DFT results

## CHC(O)CFO/Cu(111)
rev-vdW-DF2 results
remark: this method missed its lab check
formation energy (against CH4(g), H2O(g), HF(g) and H2(g)): 5.66 eV

## aqueous-phase reaction of HF2⁻ and NH4⁺ with the silicon cluster model Si(SiH3)F2-SiH3 that breaks the Si–Si bond, 3 further explicit waters, etchant at 1 mol/L, its parts already together, associative path
ωB97M-V/C-PCM//B3LYP-D4 results
remark: this method missed its lab check; no saddle was found, so a constrained structure stands in for it
Gibbs energy of the second transition state relative to the separated reactants (Si-Si breaks, 25 °C): 70.4 kJ/mol
Gibbs energy of the third transition state relative to the separated reactants (Si-F forms and H transfer, 25 °C): 69.3 kJ/mol

## bare Mo(110), reaction Mo(C6H6)2 → C12H11Mo* + H* (by C-H scission) at a full inhibitor layer of acetic acid (bound by AcOH → C2H3O* + O* + ½ H2; 3.9 per nm²), 1.54 nm² cell
rev-vdW-DF2//r²SCAN+rVV10 results
remark: not checked against measurements; a structure isn't fully relaxed
reaction energy (from the separated reactants to the adsorbed products): 0.99 eV

## bilayer of a-HfO2 on top of a-In3GaZn2O8, O atom (bonded to 1 Ga at 1.85 Å and 2 Hf at 2.00 to 2.15 Å; 0.4 Å into the amorphous HfO2 from the interface) in a stack
HSE06 ΔSCF results
remark: atoms' shifts narrowly missed their lab check; one small model of the interface; includes this model's interface dipole
core-level O 1s binding-energy shift (relative to the mean line inside the amorphous In3GaZn2O8): 0.52 eV

## m-ZrO2 (-111) slab in vacuum (P21/c, 5 cation layers), with 3 H2O taken up on each face per 44 Å² cell
one-shot HSE06 on r²SCAN+rVV10 orbitals and geometries results
remark: not checked against measurements
energy relative to the bulk monoclinic (P21/c) phase and free H2O at 0 K: -17.5 meV per cation

## a-InGaZnO (In:Ga:Zn = 10:1:1), O atom (of a hydroxyl; neighbours In at 2.10 Å (which has 6 O), In at 2.20 Å (6 O), In at 2.27 Å (6 O); H at 1.037 Å; 1.04 Å from the defect) at interstitial H (charge +1; as a hydroxyl; nearest metals In at 2.5 Å, In at 2.6 Å, In at 2.8 Å, In at 2.9 Å and In at 2.9 Å), 1 eV broadening, energy scale calibrated to ZnO's measured peak
LAK with a full core hole on r²SCAN geometries results
remark: not checked against measurements; a learned potential made the glass; the structure isn't a minimum in HSE06; includes a lasting rearrangement of the glass
peak cross-section of the O K-edge absorption (1st of 2 peaks): 0.59 Mb
peak cross-section of the O K-edge absorption (2nd of 2 peaks): 1.46 Mb

## Rh(CO)4* dissociation into Rh(CO)3* and CO* on O-precovered Rh(111) (4.0 O/nm²), 1.01 nm² cell
harmonic transition-state theory on rev-vdW-DF2 results
remark: this method missed its lab check on clean surfaces' barriers; a ligand is bound by another atom than usual; the layer rearranges into a higher form than its reference, and a lower one may exist; the search may have missed a lower arrangement of the layer
log10 of the forward rate constant in s⁻¹ (200 °C): 11.2
log10 of the forward rate constant in s⁻¹ (300 °C): 11.5
log10 of the forward rate constant in s⁻¹ (400 °C): 11.7

## CaHfO3 with the ilmenite structure, stress-free
HSE06 on r²SCAN+rVV10 geometries results
remark: not checked against measurements; the ilmenite-type cell's phonons weren't tested
energy relative to the perovskite phase: 96.7 meV per formula unit